Calculated properties

With PBE, we obtain for a neutral W-on-Se antisite (WSe) in a sheet of WSe2 (tungsten diselenide) (periodic cell with 36 atoms) a largest local magnetic moment (spin contribution) of 1.103 μ_B. Calculations on CsCl-type GdCd(110) in Pm-3m, cubic (5.3-Å-thick slab) with PBEsol yield a largest local magnetic moment (spin contribution) of 7.133 μ_B. With PBE, we obtain for a (100)-oriented surface of iron aluminum fluoride (FeAlF5) in Immm, orthorhombic (3.6-Å-thick slab) a largest local magnetic moment (spin contribution) of 3.268 μ_B. With HSE06, we obtain for a neutral As-on-Ga antisite (AsGa) in indium gallium arsenide (InGaAs2) in P3m1, trigonal (periodic cell with 36 atoms) a largest local magnetic moment (spin contribution) of 0.001 μ_B. Calculations on a B atom occupying a C lattice site (BC) in rubidium palladium carbide (Rb2PdC2) in P-3m1, trigonal (doped at 1 in 12, biaxially strained by -0.75% in the (0001) plane) with r²SCAN yield a largest local magnetic moment (spin contribution) of 0.233 μ_B. With mBJ, we obtain for Ga substituting for C in LiC in Immm (under -1.5% of biaxial strain in the (100) plane, 1 in 16) a largest local magnetic moment (spin contribution) of 0.156 μ_B. With HSE06, we obtain for the (11-20) surface of CdMnTe2 in P3m1 (6.8 Å film) (remark: not the ground state) a largest local magnetic moment (spin contribution) of 4.498 μ_B. With PW91, we obtain for Eu4Se3S in Pm-3m, cubic a largest local magnetic moment (spin contribution) of 6.755 μ_B.